Simulation summary

[r²SCAN] In2O3 in the amorphous phase, O atom (bonded to 4 In; 2.80 Å from the defect) at an O vacancy holding two H (charge 0; as two H on metals; the missing O was bonded to 4 In; nearest metals In at 2.1 Å, In at 2.4 Å, In at 2.7 Å, In at 2.8 Å and In at 3.5 Å) (remark: such values missed their lab check; a learned potential made the glass; includes a lasting rearrangement of the glass): NQCC C_Q for ¹⁷O = -2.39 MHz, asymmetry parameter of the nuclear quadrupole interaction = 0.52
[transition-state theory on r2SCAN-D4//ωB97M-V] gas-phase reaction SiH3(SiMe3) → SiH2 + SiHMe3 (remark: not checked against measurements; the saddle lies below the separated products): decadic logarithm of k∞ in s⁻¹ at a temperature of 200 °C = -9.3, decadic logarithm of k∞ in s⁻¹ at a temperature of 300 °C = -4.6, decadic logarithm of k∞ in s⁻¹ at a temperature of 400 °C = -1.4
[GGA-PBEsol] the coincidence interface of RuAl(110) with N-terminated TiN(111), matched at 13:21 surface cells, rotated by 11.3°, TiN strained by 1.7% and -1.2% (remark: not checked against measurements; an idealized interface; its electronic or magnetic state is unsure): W_sep, cleavage plane in RuAl behind its interfacial layer = 4.76 J/m2
[ωB97M-V//ωB97X-D3(BJ)] Ru(O2CH)⁺ + O2CH dissociation channel of isolated Ru(O2CH)2⁺ (remark: not checked against measurements): dissociation energy D_0 = 3.59 eV
[r2SCAN+rVV10 on rev-vdW-DF2 geometries] Cu(111) (clean surface), ordered monolayer of the amine C6H7N (R-NH2 → RNH2*, R = phenyl), Γ = 3.64 molecules nm⁻², 1/cell (remark: this kind of calculation missed its lab check; such changes were mostly too negative): work function shift relative to the uncoated surface = -1.83 eV
[r2SCAN+rVV10//rev-vdW-DF2] MoNCl* on the Mo/N-terminated β-Mo2N(001) surface (remark: the same calculation in rev-vdW-DF2 missed its lab check): formation energy relative to Mo(s), HCl(g), NH3(g) and H2(g) = -1.30 eV
[CCSD(T)//ωB97X-D3(BJ)] gas-phase dissociative ionization e⁻ + EtPO3H2 → CH3CH2PO2OH + H⁺ + 2 e⁻, parent molecule: ethylphosphonic acid (remark: not checked against measurements): Eth (thermochemical, 0 K) = 18.52 eV
[r2SCAN-D4//ωB97X-D3(BJ)] the gas-phase ion-pair formation e⁻ + C2H5I → CH3CHI⁺ + H⁻ + e⁻, parent molecule: iodoethane (remark: not checked against measurements): Eth (thermochemical, 0 K) = 10.96 eV
[DD-PBE0] F_O defect in a-In-Ga-Zn-O with a cation ratio of In:Ga:Zn = 4:2:3, n-type limit (EF at the CBM), ½F2 and ½O2 reservoirs, O site with pre-defect bonds Zn–O 1.92, 1.99, 2.00 Å and In–O 2.17 Å (remark: a learned potential made the glass; not checked against measurements; one site in one model; includes a lasting rearrangement of the glass): energy of formation for charge state -1 = -0.15 eV
[HSE] all-amorphous HfO2-on-SiO2 stack, O atom (bonded to 4 Hf at 2.07 to 2.31 Å; 5.6 Å into the amorphous HfO2 from the interface) in a stack (remark: one small model of the interface): ground-state intrinsic atomic orbital (IAO) charge on the oxygen atom = -0.79 e
[ωB97M-V//ωB97X-D3(BJ)] gaseous BF(OH), name: fluoro(hydroxo)boron: B(2s) character of the attached electron's orbital at the anion's equilibrium geometry = 45 %, B(2p) character of the attached electron's orbital at the anion's equilibrium geometry = 26 %, O(2p) character of the attached electron's orbital at the anion's equilibrium geometry = 7 %, F(2p) character of the attached electron's orbital at the anion's equilibrium geometry = 5 %, excess-electron orbital weight outside the occupied free-atom shells (relaxed anion) = 16 %, RMS radius of the excess-electron orbital in the relaxed anion = 1.8 Å
[ωB97M-V//ωB97X-D3(BJ)] dissociation of gas-phase RuO2Br2⁺ into RuOBr2⁺ and O (remark: not checked against measurements): dissociation energy D_0 = 3.01 eV
[HSE] rutile MgF2, H(F) defect: highest stable defect charge state = 2 e, lower end of the stable charge-state range = 0.00 e
[r²SCAN] C interstitial at the Σ3 (111)[1-10] symmetric tilt grain boundary in CsCl-type RuAl, energetically preferred site, 0.62 nm² of boundary area per solute atom: smallest C-Ru spacing around the C solute = 1.94 Å, smallest C-Al spacing around the C solute = 2.01 Å, Bader charge on the C solute atom = -1.44 e, atomic volume of the C solute (Voronoi) = 8.6 Å^3
[LC-ωPBE-D3(BJ)/SMD//B3LYP-D4] the aqueous cleavage of the B-N bond of B(OH)2-NHB(NH2)2 (a cluster model of boron nitride) by acid hydrolysis with H3O⁺, 3 further explicit waters, etchant at 1 mol/L, associative path (remark: this method missed its lab check; the change with temperature is unreliable): common logarithm of the transition-state theory (TST) rate per bond per second in 1 molar etchant at 80 °C = 5.5, common logarithm of the transition-state theory (TST) rate per bond per second in 1 molar etchant at 160 °C = 5.1
[ωB97M-V//r2SCAN+rVV10] SiMe3Cl adsorbed on fluorinated bixbyite Y2O3(111), with 3.1 bridging F per nm², coverage 0.52 per nm², reacted: split into SiC3H9 (on O) and Cl (on Y), 1 Si-Cl bond opened (remark: not checked against measurements; other products may be lower): energy of reactive adsorption from the gas phase, negative for exothermic adsorption = -2.16 eV